Calculated properties

hybrid DFT (HSE06) predicts that V_O–H complex near the a-SiO2/a-InGaZnO4 interface, model 2 (5.7 Å into the amorphous SiO2 from interface 2) (remark: one site in one model; one charge is only metastable; this method missed its lab check) has a (+1/0) charge transition level above the a-InGaZnO4 VBM of 3.85 eV, a (+1/-1) charge transition level above the a-InGaZnO4 VBM of 3.77 eV and a (0/-1) charge transition level above the a-InGaZnO4 VBM of 3.69 eV. hybrid DFT (HSE06) gives Zr on Li's site in ferroelectric LiTaO3 [R3c] (remark: less sure for a partly filled d or f shell; the host's gap is unsure) a (3+/1+) thermodynamic transition level above the valence band edge of 4.92 eV and a (3+/1+) thermodynamic transition level below the conduction band edge of 0.56 eV. LC-ωPBE-D3(BJ)/SMD//B3LYP-D4 gives the aqueous reaction SiF3-NH2 + HF + H3O⁺ (Si–N cleavage, silicon nitride cluster model) (3 further explicit waters, etchant at 1 mol/L, its parts already together, associative path) (remark: this method missed its lab check) a Gibbs free energy change from the separated reactants to the product complex at 25 °C of -98.4 kJ/mol. DFT (r2SCAN) predicts that an O atom (bonded to 2 Ga and 2 Zn; 3.50 Å from the defect) at interstitial H (charge -1; as H on metal; nearest metals Zn at 1.6 Å, Zn at 1.8 Å, Ga at 3.0 Å, Zn at 3.4 Å and Zn at 3.4 Å) in amorphous InGaZnO4 cooled from the melt at 3 K/ps (remark: such values missed their lab check; a learned potential made the glass; usually not the lowest form at this charge; includes a lasting rearrangement of the glass; the sign means little, as η is near 1) has a ¹⁷O quadrupolar coupling constant C_Q of 3.17 MHz and an asymmetry parameter of the nuclear quadrupole interaction of 0.93. hybrid DFT (HSE06) predicts that gallium-site bismuth in monoclinic gallium(III) oxide (in its lowest form at each charge) (remark: the supercell may bias an open shell's anisotropy; not checked against measurements) has a change in charged-state formation energy at E_F = VBM, q = +1, hydrostatic ΔV/V = -1.5% of 234 meV, a change in charged-state formation energy at E_F = VBM, q = +1, hydrostatic ΔV/V = +1.5% of -231 meV, a strain-induced shift in formation energy under -2% in-plane biaxial strain on (001), q = +1, E_F = E_VBM of 448 meV, a strain-induced shift in formation energy under +2% in-plane biaxial strain on (001), q = +1, E_F = E_VBM of -362 meV, a change in defect formation energy at -1% strain under uniaxial stress along [100], charge state +1, Fermi level at the VBM of 40 meV and a change in defect formation energy at +1% strain under uniaxial stress along [100], charge state +1, Fermi level at the VBM of -39 meV. transition-state theory on optB88-vdW//r2SCAN+rVV10 predicts that MoCl5 adsorbed on a full inhibitor layer of butanethiol (bound by BuSH + OH* → C4H9S* + H2O; 2.7 per nm²), less one molecule per cell, on amorphous TiO2 with 4.1 OH/nm² (1.46 nm² cell, gas at 10 Pa) (remark: not checked against measurements; one patch of a glass that a learned potential made; with estimated vibrations) has a base-10 logarithm of the equilibrium fractional coverage of the intact adsorbate at 400 °C, without reactions of -1.6. rev-vdW-DF2//r2SCAN+rVV10 predicts that initially clean Cu(110) after adsorption of 11.2 Br atoms per nm² (0.72 nm² cell) (remark: a rebuilt layer, which a real surface needn't reach; r2SCAN+rVV10 missed its lab check on level shifts) has an electron work function of 5.97 eV and a work function change relative to the unmodified surface of 1.25 eV. r2SCAN+rVV10 predicts that wurtzite-type Al0.75Sc0.25N containing Si at 6.25% of cation sites and charge-balancing cation vacancies at 2.08% of cation sites ((0001) film at +1% biaxial strain, one quasi-random Al32Sc12Si3N48 cell) has a mean Born effective charge of nitrogen at right angles to the c axis of -2.70 e and a mean c-axis Born effective charge of N of -2.87 e. optB88-vdW//rev-vdW-DF2 predicts that H2O2(ads) → OOH(ads) + H(ads) on the Mo(110) surface (remark: the same calculation in rev-vdW-DF2 missed its lab check; only an estimate, as no saddle converged; a reactant or product has no intact minimum) has an E_TS − E(gas-phase reactant) of -0.83 eV. PBE0-D3(BJ)/SMD//B3LYP-D4 with no outer waters predicts that the aqueous conversion of [Ge(C6H4O7)(OH)2(H2O)]²⁻ (octahedral, singlet, ligand bound by 1 alcohol O and 2 carboxyl O) to [Ge(C6H5O7)(OH)3]²⁻ (octahedral, singlet, ligand bound by 1 alcohol O and 2 carboxyl O, protonated at carboxyl O) (balanced by liquid water; ligand, in any protonation state: citrate) (remark: not checked against measurements) has a ΔG⦵ at 25 °C of -14.5 kJ/mol. DFT (r2SCAN) gives manganese diffusing by the vacancy mechanism in tungsten carbide [P-6m2] (on C's site, paired with a vacancy of C) (remark: this method missed its lab check) a diffusion activation energy at constant vacancy concentration of 3.33 eV. RPBE on r2SCAN geometries gives vanadium-site cobalt in divanadium nitride [P-31m] (rich limits set by the pure elements or spontaneous vacancies, ignoring other compounds) (remark: not checked against measurements) a solution energy of Co under V-rich conditions, relative to bulk Co of 1.90 eV and a solution energy of Co under N-rich conditions, relative to bulk Co of 0.63 eV. ωB97M-V/SMD//B3LYP-D4 with no outer waters gives the aqueous [Zn(C3H4N2)(H2O)5]²⁺ ion (octahedral, singlet, ligand bound by 1 ring N, protonated at ring N; ligand, in any protonation state: imidazole) an ε_HOMO of -9.369 eV, a LUMO energy (may be a diffuse state) of 0.349 eV, a solvation free energy (continuum model) of -833.8 kJ/mol and a dipole moment about the center of mass of 6.66 D. LAK on r2SCAN geometries predicts that a Zn atom (bonded to 4 O and 1 H; to 4 O without the defect; 1.83 Å from the defect) at interstitial H (charge -1; as H on metal; nearest metals Zn at 1.6 Å, Zn at 1.8 Å, Zn at 1.8 Å, Zn at 2.5 Å and Zn at 3.3 Å) in In-Zn-O in the amorphous phase (In:Zn at. ratio 1:3) (remark: such values missed their lab check; a learned potential made the glass; usually not the lowest form at this charge) has a C_Q (e²qQ/h) of ⁶⁷Zn of 10.5 MHz. ωB97M-V//PBE0-D3(BJ) predicts that the gas-phase reaction SiMe3(tBu) → SiHMe3 + Me2C=CH2 (remark: not checked against measurements) has an enthalpy of activation at 298 K (one step) of 378.3 kJ/mol, a one-step activation free energy at 298 K and 1 bar of 376 kJ/mol, a one-step activation free energy at 500 K and 1 bar of 375 kJ/mol and a one-step activation free energy at 700 K and 1 bar of 375 kJ/mol. DFT (r2SCAN) predicts that an O atom (bonded to 1 In, 1 Ga and 2 Zn; 3.61 Å from the defect) at an O vacancy holding two H (charge 0; as two H on metals; the missing O was bonded to 1 Ga and 3 Zn; nearest metals Ga at 1.8 Å, Zn at 2.0 Å, Zn at 2.2 Å, Zn at 2.2 Å and Ga at 3.0 Å) in non-crystalline In–Ga–Zn oxide with [In]:[Ga]:[Zn] = 1:3:2 (remark: such values missed their lab check; a learned potential made the glass) has a ¹⁷O quadrupolar coupling constant C_Q of -1.85 MHz and an asymmetry parameter of the nuclear quadrupole interaction of 0.39. ωB97M-V//r2SCAN+rVV10 gives the reaction Hf(TMEDA)* + 4 F* → Hf vacancy + HfF4(TMEDA)(g) (TMEDA = tetramethylethylenediamine) at a top Hf atom (originally bonded to already come out onto the surface, 6.3 Å from its site, and has 6 F) on fluorinated monoclinic HfO2(-111), with 18.3 F per nm² (in a rebuilt form of the surface, 1.31 nm² cell) (remark: not checked against measurements; the surface has many rebuilt forms, and lower ones may exist; the surface is metastable, as it has a lower form) an E_des(etch product) of 3.66 eV. transition-state theory on r2SCAN+rVV10 gives the reaction Si-Si + NH3 → Si-NH2 + H-Si of one molecule with one Si-Si bond in a-Si:H supercell of composition H12Si108 (hydrogen atomic fraction 10%) (at one 2.45 Å bond picked for a low product, with the attacked Si bonded to 1 H and 3 Si, and the leaving Si to 4 Si at angles of 109°, 119° and 122° to the bond) (remark: not checked against measurements; a learned potential made the glass; other bonds change too; some cells of the glass have a lower form; the highest of 2 saddles; the energy may include a settling of the glass; no tunnelling or back reaction) a reaction rate per bond at 400 °C in equilibrium with a gas reservoir at 1 bar (log10 of the value in s⁻¹) of -1.2 and a reaction rate per bond at 900 °C in equilibrium with a gas reservoir at 1 bar (log10 of the value in s⁻¹) of 3.8. DFT (r2SCAN) predicts that an In atom (bonded to 6 O; 3.70 Å from the defect) at interstitial H (charge -1; as H on metal; nearest metals In at 1.9 Å, In at 2.1 Å, In at 2.9 Å, In at 3.2 Å and In at 3.7 Å) in non-crystalline In–Ga–Zn oxide with [In]:[Ga]:[Zn] = 3:1:1 (remark: not checked against measurements; a learned potential made the glass; usually not the lowest form at this charge; includes a lasting rearrangement of the glass; without the cell's charged background, about 0.2 eV higher per unit of positive charge; with the core hole its sign may differ) has an initial-state In 1s binding energy relative to the average for indium in the defect-free film of -0.31 eV and an In 1s binding energy shift in the initial-state approximation, relative to the same atom without the defect of -0.05 eV. DFT (r2SCAN) gives a Ga atom (neighbours O at 1.79, 1.82, 1.86 and 1.88 Å; nearest metal Ga at 3.10 Å; 4.55 Å from the defect) at an O vacancy (charge +1; the missing O was bonded to 2 Ga and 2 Zn; nearest metals Ga at 1.8 Å, Zn at 2.1 Å, Ga at 2.4 Å, Zn at 2.5 Å and Ga at 3.4 Å) in Ga-Zn-O in the amorphous phase (Ga:Zn at. ratio 2:1) (remark: not checked against measurements; a learned potential made the glass; this method's Ga and In couplings were 30 to 70% too small in two measured radicals; the isotropic part lacks core polarization; this form is never the stable one in HSE06) an A_iso(⁶⁹Ga) of 66.4 MHz, a ⁶⁹Ga principal HFCC (smallest in magnitude) of 63.3 MHz, an intermediate-magnitude ⁶⁹Ga A-tensor principal component of 63.7 MHz and a largest-magnitude ⁶⁹Ga A-tensor principal component of 72.0 MHz. PBEsol ΔSCF on r2SCAN+rVV10 geometries gives a surface O atom (bonded to 2 La, and to Hf of the adsorbate; 0.3 Å below the adsorbate-free surface's top heavy atom) beside the adsorbed product of the step O-H* + Hf(NMe2)4 → O-Hf(NMe2)3* + HNMe2 on hexagonal La2O3(0001) hydroxylated to 10.0 OH groups/nm² (coverage 0.83 per nm²) (remark: its lab check passed, but had no case like this; one of several forms of this termination; the surface is metastable, as it has a lower form; the product may have lower forms; a little less sure, as it converged slowly) a BE(O 1s) relative to E_vac of the surface prior to adsorption (single-line experimental calibration) of 532.51 eV. ωB97X-D3(BJ) predicts that gaseous Y(MeCp)3⁺ (doublet, cation of: tris(methylcyclopentadienyl)yttrium) has a shortest central atom–ligand distance d(Y–C) of 2.586 Å, a longest Y–C distance from the central atom to a ligand of 2.824 Å, a smallest MeCp-Y-MeCp angle of 117 degrees and a largest MeCp-Y-MeCp angle of 126 degrees. HSE06 on r2SCAN geometries gives a Zn atom (bonded to 4 O; 3.28 Å from the defect) at interstitial H (charge -1; as H on metal; nearest metals In at 1.9 Å, Zn at 1.9 Å, Zn at 2.4 Å, In at 2.5 Å and Ga at 3.2 Å) in amorphous In-Ga-Zn oxide (In:Ga:Zn = 5:1:6) (remark: such values missed their lab check; a learned potential made the glass; usually not the lowest form at this charge) a C_Q (e²qQ/h) of ⁶⁷Zn of 25.7 MHz. rev-vdW-DF2 predicts that interstitial H in the Nb(110) subsurface (1.6 H atoms/nm², most stable site 2.15 to 4.3 Å deep) (remark: this method missed its lab check on pure metals) has an absorption energy of H relative to ½ H2(g) (negative = exothermic) of -0.42 eV and a relative energy vs. surface H of 0.49 eV.